copper [Fm3̄m], migration of the nitrogen interstitial by PBEsol + harmonic transition-state theory on rescaled r2SCAN geometries and vibrations (remark: the same calculation in r2SCAN missed its lab check on diffusivities) → base-10 logarithm of the diffusivity D (m²/s) at 100 °C -20.9, base-10 logarithm of the diffusivity D (m²/s) at 400 °C -14.0, base-10 logarithm of the diffusivity D (m²/s) at 800 °C -10.9, effective activation energy of diffusivity, −kB d(ln D)/d(1/T), at 400 °C 1.14 eV, log₁₀[D₀/(m² s⁻¹)] at 400 °C -5.5
V_O filled by one H in amorphous In-Zn-O, In:Zn = 5:1, site mean by DD-PBE0 (remark: a learned potential made the glass; not checked against measurements) → reaction energy per H for filling the vacancy from H₂ gas (negative = favorable), charge state +2 when empty and +1 when filled, Fermi level at the CBM -0.28 eV, reaction energy per H for filling the vacancy from H₂ gas (negative = favorable), charge state 0 when empty and +1 when filled, Fermi level at the CBM -0.60 eV
CdZrO₃ with the perovskite structure, R3c phase, no external stress by r2SCAN+rVV10 (remark: not checked against measurements) → O contribution to the valence band maximum 0.88, Cd contribution to the valence band maximum 0.11, normalized projection of the CBM onto Cd atoms 0.50, normalized projection of the CBM onto O atoms 0.40, normalized projection of the CBM onto Zr atoms 0.10
Ta(CH₃)₃ adsorbed on the Si-terminated TaSi₂(101̄2) surface by rev-vdW-DF2 (remark: the surface itself rearranges) → shortest Ta–Si bond length between adsorbate and surface 2.58 angstrom, shortest Ta_ads–Ta_surf distance 2.99 angstrom, shortest C–Ta bond length between adsorbate and surface 2.52 angstrom, shortest H–Ta bond length between adsorbate and surface 2.20 angstrom, max. Ta-C bond length (adsorbate) 2.26 angstrom
amorphous mixed oxide of indium, gallium and zinc in the atomic proportions 2:1:1, In atom (bonded to 5 O; 3.18 Å from the defect) at an O vacancy (charge +2; the missing O was bonded to 2 In and 2 Zn; nearest metals Zn at 2.2 Å, Zn at 2.4 Å, In at 2.5 Å, In at 2.7 Å and Ga at 2.9 Å) by LAK on r2SCAN geometries (remark: such values missed their lab check, which had only other elements; a learned potential made the glass; includes a lasting rearrangement of the glass; the sign means little, as η is near 1) → ¹¹⁵In NQCC (C_Q) 262 MHz
amorphous mixed oxide of indium, gallium and zinc in the atomic proportions 2:1:2, In atom (bonded to 5 O; 3.24 Å from the defect) at an O vacancy (charge 0; the missing O was bonded to 1 In, 1 Ga and 1 Zn; nearest metals Zn at 1.7 Å, In at 1.8 Å, Ga at 2.4 Å, Zn at 2.9 Å and In at 3.2 Å) by r²SCAN (remark: not checked against measurements; a learned potential made the glass; with the core hole its sign may differ) → initial-state indium 1s core-electron binding energy minus its mean value in the film without defects 0.39 eV, In 1s binding energy shift in the initial-state approximation, relative to the same atom without the defect 0.20 eV
LaAl₂ [Fd3̄m], aluminum on the lanthanum site by PBEsol + dilute-defect thermodynamics with r2SCAN vibrations (remark: not checked against measurements) → log10 of the equilibrium defect concentration per lattice site at 400 °C in the stoichiometric crystal -11.2, log10 of the equilibrium defect concentration per lattice site at 400 °C with 0.2 at.% excess Al -2.7, log10 of the equilibrium defect concentration per lattice site at 400 °C with 0.2 at.% excess La -21.4
5-layer stack of WSe2 in AbA BcB AbA BcB CaC stacking, stacking written from the bottom layer up, anion sites capitalized by HSE06 on r2SCAN+rVV10 geometries (remark: not checked against measurements) → VB edge position at Γ relative to E_vac on the upper side -5.299 eV, layer-projected weight of the valence band maximum (VBM) on layer 1 from the bottom 4 %, layer-projected weight of the valence band maximum (VBM) on layer 2 from the bottom 22 %, layer-projected weight of the valence band maximum (VBM) on layer 3 from the bottom 33 %, layer-projected weight of the valence band maximum (VBM) on layer 4 from the bottom 31 %, layer-projected weight of the valence band maximum (VBM) on layer 5 from the bottom 9 %
amorphous mixed oxide of indium, gallium and zinc in the atomic proportions 10:1:1, In atom (bonded to 5 O; 2.88 Å from the defect) at interstitial H (charge +1; as a hydroxyl; nearest metals In at 2.5 Å, In at 2.6 Å, In at 2.7 Å, In at 2.9 Å and In at 3.1 Å) by r²SCAN (remark: such values missed their lab check, which had only other elements; a learned potential made the glass; includes a lasting rearrangement of the glass; the sign means little, as η is near 1) → ¹¹⁵In NQCC (C_Q) 133 MHz, η (EFG) 0.98
O_N–V_Al complex at the 180° domain wall parallel to (112̄0) in wz-AlN, armchair inversion domain wall kept flat as it moves, net defect charge -2, positions (0.333, 0.667, 0) and (0.333, 0.667, -0.5) in the non-polar parent unit cell, 107 Å² of wall per defect pair by PBEsol on r2SCAN+rVV10 geometries (remark: not checked against measurements; the defect partly reverses its neighbours; uncorrected for its images' field, which can attract the wall) → migration barrier for the domain-wall step through the defect, easier direction 0.821 eV, migration barrier for the domain-wall step through the defect, harder direction 1.155 eV, overall barrier to wall passage through the defect, lower-barrier direction 2.143 eV, overall barrier to wall passage through the defect, higher-barrier direction 2.981 eV
P on S's site beside a vacancy of S in the same plane in free-standing monolayer 2H-MoS2 by HSE (remark: may be a broken-symmetry spin state; such sites, shapes and spins missed their lab check) → overall spin moment when the charge is +1 0.0 μ_B
amorphous Al2O3 with 7.2 OH per nm², reaction Mo(CO)6 → Mo(CO)5* + CO at a full inhibitor layer of acetylacetone (enol) (bound by Hacac + OH* → C5H7O2* + H2O; 3.6 per nm²), less one molecule per cell,, 1.11 nm² cell, gas at 10 Pa by transition-state theory on r2SCAN+rVV10 (remark: not checked against measurements; one patch of a glass that a learned potential made; the slab has a lower form; with estimated vibrations) → log10 of the first-order pre-exponential factor for reaction of the adsorbed species in s⁻¹ at 250 °C 13.3, log10 of the first-order rate constant for reaction of the adsorbed species, in s⁻¹, at 250 °C -2.4
interstitial F in amorphous In-Ga-Zn oxide (In:Ga:Zn = 1:4:1), Fermi level at the conduction band minimum, against ½F2 by r²SCAN (remark: a learned potential made the glass; not checked against measurements) → σ(E_f) over sites, q = -1 0.30 eV
L12 scandium trialuminide, substitutional silver impurity at the scandium site by RPBE (remark: not checked against measurements) → relaxation volume ΔV_rel 1.7 Å3, dE_f/dε for biaxial strain in the (001) plane, tension positive -13 meV/%, dE_f/dε (uniaxial stress ∥ [100], tensile ε > 0) -6 meV/%
zirconia [Pca2₁], substitutional platinum impurity at the zirconium site by HSE → nearest-neighbour Pt–O distance, charge state -2 1.97 angstrom, off-center distance of the Pt dopant, charge state -2 0.91 angstrom, nearest-neighbour Pt–O distance, charge state -4 2.01 angstrom, off-center distance of the Pt dopant, charge state -4 1.28 angstrom
low-density non-crystalline InGaZnO₄ (mass density 5.24 g/cm³), Ga atom (bonded to 4 O; 3.81 Å from the defect) at an O vacancy (charge +2; the missing O was bonded to 1 In, 1 Ga and 1 Zn; nearest metals In at 1.8 Å, Zn at 2.1 Å, Ga at 2.5 Å, Zn at 2.8 Å and Zn at 3.1 Å) by r²SCAN (remark: not checked against measurements; a learned potential made the glass; includes a lasting rearrangement of the glass; without the cell's charged background, about 0.2 eV higher per unit of positive charge; with the core hole its sign may differ) → initial-state gallium 1s core-electron binding energy minus its mean value in the film without defects 0.52 eV, Ga 1s binding energy shift in the initial-state approximation, relative to the same atom without the defect 0.39 eV
alpha-silicon nitride, substitutional titanium impurity at the silicon site, Wyckoff position 6c, coordinated by 4 N at an average distance of 1.74 Å by DD-RSH-CAM (remark: this method missed its lab check on levels) → zero-phonon energy for hole capture at a centre of charge -1 4.24 eV, relaxation energy E_rel (hole capture, initial charge -1) 0.81 eV, mean phonon energy ħω for hole capture at q = -1 109 meV, lower bound on the Huang–Rhys factor S for hole capture in charge state -1 7.4, classical energy barrier for hole capture by multiphonon emission at charge -1 3.63 eV, Eem (radiative h⁺ capture, initial charge -1) 3.43 eV
single Re atom on a freestanding h-BN sheet, one layer thick, with one B atom removed by r2SCAN+rVV10 (remark: not checked against measurements; leaving the opening costs more) → barrier to cross the sheet from its landing position 1.12 eV
an isolated pair of neutral Br and Xe atoms, lowest electronic state found, spin-unrestricted by scalar-relativistic r2SCAN → ⟨S²⟩ at 1.3 Å 0.75, ⟨S²⟩ at 1.4 Å 0.75, ⟨S²⟩ at 1.5 Å 0.75, ⟨S²⟩ at 1.6 Å 0.75, ⟨S²⟩ at 1.8 Å 0.75, ⟨S²⟩ at 2 Å 0.75
gaseous RuCl4⁺, doublet, cation of: ruthenium tetrachloride by ωB97X-D3(BJ) → q_Hirshfeld(Ru) 0.66 e, Hirshfeld charge per Cl atom 0.09 e, Hirshfeld spin population on the Ru atom 0.59, Hirshfeld spin density on each chlorine atom 0.10
3C-silicon carbide, substitutional selenium impurity at the carbon site, charge state +1, 1 unpaired electron by HSE → Se self-force constant (same in all directions) 21.9 eV/Å²
Si–N bond cleavage in the silicon nitride cluster model Si(OH)₃-N(SiH₃)₂ by HF with H₃PO₄ in aqueous solution, 3 extra explicit H2O, [preassociated etchant] = 1 M, associative mechanism by ωB97M-V/C-PCM//B3LYP-D4 (remark: this method missed its lab check) → relative Gibbs energy of intermediate 3 (adduct, 25 °C, separated reactants = 0) 40.7 kJ/mol, ΔG(TS4) vs. separated reactants (H transfer, 25 °C) 47.5 kJ/mol, Gibbs free energy change from the separated reactants to the fourth intermediate (an adduct) at 25 °C 10.6 kJ/mol, G_rel of the 5th TS (Si-N bond scission, T = 25 °C, referenced to separated reactants) 11.1 kJ/mol, Gibbs free energy of the product complex relative to the separated reactants at 25 °C -26.5 kJ/mol
dissociative electron attachment to gas-phase HfO₂ yielding HfO⁻ + O by r2SCAN-D4//ωB97X-D3(BJ) (remark: not checked against measurements) → thermochemical threshold at 0 K 5.02 eV
wz-AlN with a cation-site Lu concentration of 8.33%, no applied stress, one quasirandom Al₄₄Lu₄N₄₈ supercell, single-domain homogeneous reversal by way of the h-BN-type structure by r²SCAN (remark: not checked against measurements) → ΔEsw (switching barrier) 214.0 meV per formula unit, ΔE between final and initial polarization states, E_final − E_initial, with dopants kept on their original sites 0.3 meV per formula unit, spontaneous polarization Ps (half the switched charge along c) 128.0 μC/cm²